Simulation summary

monoclinic zirconium oxide (space group No. 14), nickel-for-zirconium substitution (NiZr), charge -1, spin 1/2, about C1 symmetry, nucleus: Ni with 6 O at 1.86 to 2.19 Å, part of the defect and with the most spin by HSE06 (remark: transition-metal guests' couplings missed their lab check; much of the isotropic part may be the PAW potential's error; the orbital term is left out, and may be large) → A$_{iso}$(⁶¹Ni) 35.7 MHz
single Bi atom adsorbed on the Cl-passivated Si(100)-2×1 surface with one Cl per dimer atom by transition-state theory on r2SCAN+rVV10 (remark: this method missed its lab check on barriers; the adatom is metastable, as it's lower once it enters or rearranges the surface; the prefactor is assumed, and may be tenfold off; only a scale, as the barrier is under 3 kT) → k$_{hop}$,2 per path, second-easiest direction (T = 25 °C) 5.1e+10 s⁻¹, k$_{hop}$,2 per path, second-easiest direction (T = 100 °C) 7.6e+10 s⁻¹, k$_{hop}$,2 per path, second-easiest direction (T = 250 °C) 1.2e+11 s⁻¹, k$_{hop}$,2 per path, second-easiest direction (T = 400 °C) 1.5e+11 s⁻¹
amorphous In-Zn-O with In:Zn = 1:2, Zn atom (with a share of the trapped electrons; neighbours O at 1.98, 2.02 and 2.06 Å; nearest metal In at 2.71 Å; 1.79 Å from the defect) at an O vacancy with one H 3.9 Å away (charge -1; as H on metal; the missing O was bonded to 1 In and 3 Zn; the metals nearest to the vacant site are In at 1.7 Å, Zn at 1.8 Å, In at 2.4 Å, In at 2.5 Å and Zn at 3.2 Å) by HSE06 on r2SCAN geometries (remark: such values missed their lab check; a learned potential made the glass; it may ionize in a larger cell; metals trap two of the electrons, and in HSE06 such forms are almost never as stable as charge +1; includes a lasting rearrangement of the glass) → ⁶⁷Zn quadrupole coupling constant (C_Q) -13.3 MHz, electric field gradient asymmetry parameter 0.56
gas-phase abstraction Nb(N(CH$_3$)$_2$)5 + CH$_3$ → Nb(CH$_3$NCH$_2$)(N(CH$_3$)$_2$)4 + CH$_4$ by ωB97X-D3(BJ) → 298 K reaction entropy at 1 bar 23.5 J/(mol K), ZPE contribution to the enthalpy of reaction 3.6 kJ/mol
(Sr, Hf) co-doped layered hexagonal GaN with 4.17% Sr and 4.17% Hf on the cation sites, layers held flat, unstressed, disorder represented by a single Ga$_{44}$Sr$_2$Hf$_2$N$_{48}$ quasirandom cell by r2SCAN+rVV10 → mean net Bader charge of Ga 1.69 e, mean net Bader charge of Sr 1.41 e, mean net Bader charge of Hf 2.39 e, mean net Bader charge of N -1.71 e
single Cu adatom on the Al(111) surface alloy with 25 at.% Ga in the outermost layer by transition-state theory on r2SCAN+rVV10 (remark: not checked against measurements; the adatom is metastable, as it's lower once it enters or rearranges the surface; the added element's arrangement is assumed; only a scale, as the barrier is under 3 kT) → Γ$_{hop}$ per path in the easiest direction at 250 °C 2.8e+11 s⁻¹, Γ$_{hop}$ per path in the easiest direction at 400 °C 4.7e+11 s⁻¹
theta-aluminium oxide (space group No. 12), aluminum vacancy complexed with a hafnium-for-aluminum substitution (VAl–HfAl), energetically preferred configuration in each charge state by DD-r2SCAN (remark: the spin is unsure; the supercell may bias an open shell's anisotropy; not checked against measurements) → dE_f/dε for biaxial strain in the (001) plane, tension positive, q = 0 -147 meV/%, slope of defect formation energy vs. axial tensile strain, uniaxial stress in the [100] direction, q = 0 -202 meV/%
amorphous Ga-Zn-O with Ga:Zn = 1:1, O atom (neighbours Zn at 1.89 Å (which has 3 O), Zn at 1.91 Å (3 O), Zn at 1.95 Å (4 O), Zn at 2.13 Å (4 O); 2.73 Å from the defect) at an O vacancy (charge +2; the missing O was bonded to 1 Ga and 2 Zn; nearest metals Ga at 2.3 Å, Zn at 2.4 Å, Zn at 2.9 Å, Ga at 2.9 Å and Ga at 3.1 Å) by HSE06 on r2SCAN geometries (remark: such values missed their lab check; a learned potential made the glass; the sign means little, as η is near 1) → ¹⁷O C_Q 2.48 MHz, electric field gradient asymmetry parameter 0.94
gas-phase reaction CH2CNCCH → CHCNC + CH2 by RPBE//PBE0-D3(BJ) (remark: not checked against measurements) → enthalpy of reaction at 298 K 397.7 kJ/mol
BiSbTe$_3$ (space group No. 10), chlorine in an interstitial position (Cl$_\text{i}$), ordered alloy by HSE06 (remark: a lower state may be missing; this method missed its lab check) → most positive stable charge 1 e, lowest value of q among the stable charge states -1 e
amorphous In-Ga-O with In:Ga = 2:1, H atom (of a hydroxyl; nearest O at 0.975 and 1.81 Å; its O has In at 2.11 Å (which has 6 O), In at 2.14 Å (6 O), In at 2.35 Å (6 O)) at interstitial H (charge -1; as a hydroxyl; nearest metals In at 2.4 Å, In at 2.5 Å, In at 2.5 Å, In at 2.6 Å and Ga at 3.0 Å) by LAK on r2SCAN geometries (remark: such values missed their lab check, which had only other elements; a learned potential made the glass; metals trap two of the electrons, and in HSE06 such forms are almost never as stable as charge +1; includes a lasting rearrangement of the glass) → C_Q(²H) 0.258 MHz, electric field gradient asymmetry parameter 0.05
wurtzite GaN (space group P63mc), Sc on Ga's site next to a vacancy of Ga, charge -1, spin 1, about Cs symmetry, nucleus: Ga with 4 N at 1.85 to 1.98 Å, 3.31 Å from the atom with the most spin, mean of 2 alike by HSE06 (remark: the isotropic part lacks core polarization) → ⁶⁹Ga A-tensor eigenvalue of least magnitude -5.38 MHz, ⁶⁹Ga A-tensor eigenvalue of intermediate magnitude -5.50 MHz, principal value of A(⁶⁹Ga) with the greatest magnitude -6.09 MHz
reaction SiF$_2$CH$_3$* → SiFCH$_3$* + F* on Si-terminated ZrSi$_2$(021) (axes c < a < b) by optB88-vdW//rev-vdW-DF2 (remark: the same calculation in rev-vdW-DF2 missed its lab check) → activation energy from the adsorbed reactant 1.09 eV
surface reaction Ir(CH$_2$CHCH$_2$)(CO)$_3$(ads) → Ir(CH$_2$CHCH$_2$)(CO)$_2$(ads) + CO(ads) on NH-covered Ir(111) (5.6 NH per nm²), surface cell area 1.61 nm² by rev-vdW-DF2 (remark: this method missed its lab check on clean surfaces' barriers; the layer has a lower arrangement that the search missed; the layer rearranges into a higher form than its reference, and a lower one may exist; the search may have missed a lower arrangement of the layer; the clean surface's value is doubtful; it binds differently on the clean surface) → ΔΔE_TS (covered − clean, each vs. gas phase) 1.02 eV
dissociation of adsorbed HCOOH to adsorbed CHOH and O on Rh(211) with 1.7 preadsorbed acetylacetonate ligands per nm², 1.78 nm² cell, acac: acetylacetonate by optB88-vdW//rev-vdW-DF2 (remark: not checked against measurements) → surface reaction energy ΔE, each adsorbate in its own cell -0.20 eV
amorphous In-Zn-O with In:Zn = 2:1, O atom (bonded to 3 In; 3.07 Å from the defect) at an O vacancy holding one H (charge -1; as H on metal; the missing O was bonded to 3 In; nearest metals In at 1.8 Å, In at 2.1 Å, In at 2.7 Å, In at 3.5 Å and In at 3.6 Å) by LAK on r2SCAN geometries (remark: such values missed their lab check; a learned potential made the glass; it may ionize in a larger cell; metals trap two of the electrons, and in HSE06 such forms are almost never as stable as charge +1) → ¹⁷O C_Q 4.83 MHz
Au on Si's site with added H near the interface of Si4O5N2 on Si(001), 3.4 Å into the Si from interface 1 by r2SCAN (remark: one site in one model; not checked against measurements) → E$_{bind}$ of H (isolated-atom reference, positive = stable against loss of the atom), same charge +1 with and without the atom 2.36 eV, E$_{bind}$ of H (isolated-atom reference, positive = stable against loss of the atom), same charge 0 with and without the atom 2.44 eV, E$_{bind}$ of H (isolated-atom reference, positive = stable against loss of the atom), same charge -1 with and without the atom 2.25 eV, E$_{bind}$ of H (isolated-atom reference, positive = stable against loss of the atom), same charge -2 with and without the atom 2.28 eV, E$_{bind}$ (isolated H atom reference, E$_F$ = E$_{VBM}$(Si), > 0 if bound) 2.44 eV, BE relative to gas-phase atomic H (E$_F$ = (E$_C$ + E$_V$)/2 of Si, positive = favorable binding) 2.40 eV
Ga dangling bond (backed by three N) with added NH2 near the interface of Al2SiO5 on GaN(0001), interface 1 (Al$_2$SiO$_5$ on Ga-polar GaN(0001)), 0.8 Å into the GaN by TASK (remark: one site in one model; a metastable level in HSE06; a lower structure may be missing; the passivant also bonds to other atoms; its depth differs with its charge; the same calculation in HSE06 missed its lab check) → ε(+2/+1) − E$_{VBM}$, GaN 0.20 eV
InGaZnO$_4$ in the amorphous phase, In atom (with a share of the trapped electrons; neighbours O at 2.12, 2.13, 2.21 and 2.27 Å; nearest metal In at 2.83 Å; 1.78 Å from the defect) at an O vacancy with one H 3.5 Å away (charge -1; as H on metal; the missing O was bonded to 3 In and 1 Ga; the metals nearest to the vacant site are In at 1.6 Å, In at 1.8 Å, In at 2.2 Å, Zn at 3.5 Å and Ga at 3.6 Å) by LAK ΔSCF on r2SCAN geometries (remark: not checked against measurements; a learned potential made the glass; metals trap two of the electrons, and in HSE06 such forms are almost never as stable as charge +1; without the cell's charged background, about 0.2 eV higher per unit of positive charge) → XPS chemical shift ΔE$_b$ of the In 3d level relative to its mean in the defect-free film -0.08 eV
clean β-Ga$_2$O$_3$(010) surface, C atom (bonded to 2 H, O and C) of intact adsorbed EtOH, surface coverage 0.73 nm⁻² by HSE06 ΔSCF on r2SCAN+rVV10 geometries (remark: its lab check passed, but had no case like this; the surface is metastable, as it has a lower form) → E$_B$(C 1s) (adsorbate-free surface E$_{vac}$ = 0, calibrated to one experimental line) 292.70 eV
ordered GeSe0.75S0.25 (space group P-1), Gd substituting for Ge, an ordered alloy, on the 2i site with 1 S + 2 Se neighbours at a mean 2.53 Å by r2SCAN+rVV10 with HSE06 band edges + a hydrogenic model with r2SCAN's band mass (remark: this method missed its lab check; 4f levels left out) → (+1/0) donor level above the valence band 1.44 eV, (+1/0) donor level below the conduction band 0.01 eV
initially bare amorphous HfO$_2$, with O replaced by 2 Cl at 7.5 per nm², recoil ejection of HfCl4 from the surface, outward-normal kick to the whole HfCl$_4$ group incl. shared ligands, 2 Hf-Cl and 1 Cl-Hf bonds to the surface, Hf 1.39 Å below the highest atom, 1.19 nm² cell, 0 K by r2SCAN+rVV10 on r2SCAN geometries (remark: not checked against measurements; a learned potential made the glass) → frozen-fragment dissociation energy for loss of neutral HfCl$_4$ 4.27 eV
titanium mononitride (space group No. 225), indium hopping between interstitial positions by optB86b-vdW on r2SCAN geometries (remark: not checked against measurements) → migration barrier in all three dimensions 1.41 eV, highest saddle-point energy along the In diffusion path relative to bulk In 15.78 eV, E$_{int}$ − E$_{min}$, with E$_{int}$ for the true interstitial and E$_{min}$ for the lowest-energy form, on a host site 1.02 eV, direct interstitial hopping barrier (no intermediate substitutional configuration) 0.38 eV
aqueous oxidation of the Si-Sb bond of SiH2(OH)-SbH2 (a cluster model of antimony-doped silicon) by H2O2 with HCl, +3 explicit H2O, [preassociated etchant] = 1 M, stepwise oxidation by ωB97M-V/C-PCM//B3LYP-D4 (remark: this method missed its lab check) → free energy of the pre-reaction complex with respect to the isolated reactants at 25 °C 22.6 kJ/mol, activation free energy ΔG‡ from the isolated reactants to TS1 at 25 °C (H transfer with formation of the Si-O bond) 68.9 kJ/mol, Gibbs energy of the addition intermediate at 25 °C measured from the isolated reactants 51.6 kJ/mol, ΔG of the product complex vs. separated reactants (25 °C) -454.0 kJ/mol
MoOCl$_4$(ads) → MoCl$_4$(ads) + O(ads) on tetragonal MoSi$_2$(112) (Si termination, Si precoverage 16.9 nm⁻²), surface cell area 1.24 nm² by RPBE//rev-vdW-DF2 (remark: this method puts whole depositions too far uphill; the surface itself rearranges; the layer rearranges into a lower form than its reference; the layer has a lower arrangement that the search missed) → surface reaction energy ΔE, each adsorbate in its own cell -1.35 eV
a CuInP2S6-type monolayer of CuLaP2Se6, relaxed from a polar start, dipole pointing up by r2SCAN (remark: not checked against measurements; another form is lower than the polar one) → valence band edge referenced to the upper vacuum level -5.888 eV, conduction-band minimum (CBM) measured from the upper-surface vacuum level -4.083 eV
Ge(111) with a monolayer of H (one on each outermost Ge atom), etch step (*Ge)SiH2(OH) + HCl(g) → *GeH + SiH2Cl(OH)(g) (HCl breaking the last Si-Ge back bond), 1.25 nm² surface cell by transition-state theory on RPBE//r2SCAN+rVV10 (remark: r2SCAN+rVV10 missed its lab check on barriers) → log10(r/s⁻¹) for barrier crossing per vacant site from the gas at 1 Torr and 25 °C -22.1, log10(r/s⁻¹) for barrier crossing per vacant site from the gas at 1 Torr and 250 °C -11.6, log10(r/s⁻¹) for barrier crossing per vacant site from the gas at 1 Torr and 600 °C -5.9
zinc-blende GaAs (space group F-43m), vacancy of As next to interstitial H, net spin 1 μB at charge -1 and 0 μB at charge -2 by r2SCAN (remark: one charge is never the lowest (negative U); the same atoms are lower as another defect; one vibration describes it poorly; from an extrapolated curve; such barriers missed their lab check, and real ones can be far lower) → E$_b$ (Marcus), electron capture, q = -1 0.06 eV, ΔE$_b$ for h⁺ capture (Marcus), initial charge state -2 0.03 eV
rutile stannic oxide, iron-for-tin substitution (FeSn), energetically preferred configuration in each charge state by HSE06 (remark: not checked against measurements) → trace of the relaxation volume tensor for q = -1, E$_F$ at the VBM -2.0 Å3, ΔV$_{rel}$ (q = -1, E$_F$ = E$_C$) -10.8 Å3
the reaction Al(CH3CH(CH2)CH3)Cl* → Al(CH3CH(CH2)CH3)* + Cl* on Al-terminated Ni2Al3(10-11) by r2SCAN+rVV10//rev-vdW-DF2 (remark: this method puts whole depositions too far uphill) → surface reaction energy ΔE, each adsorbate in its own cell -0.50 eV
a-HfO$_2$/a-Al$_2$O$_3$ stack, O atom (bonded to 1 H at 1.01 Å, 1 Al at 1.84 Å and 1 Hf at 2.09 Å; bonded to the added H; 0.4 Å into the amorphous HfO2 from the interface) at interstitial H (charge +1; 0.6 Å into the amorphous HfO2 from the interface) in a stack by HSE06 (remark: one small model of the interface; includes a wider rearrangement of the stack) → ground-state IAO charge of O -0.78 e
pristine Mo(110) slab, band of the symmetric stretch of H bonded to Mo and Si (mixed with the antisymmetric stretch of H bonded to Mo and Si; 2 modes per cell) at the reacting site after the step SiH3(NiPr2) → SiH3* + NiPr2*, cell area 1.1 nm² by r2SCAN+rVV10 (remark: such values missed their lab check in r2SCAN+rVV10; the product may have lower forms) → lowest harmonic frequency in the band 1529 cm^-1, maximum harmonic wavenumber among the band's modes 1539 cm^-1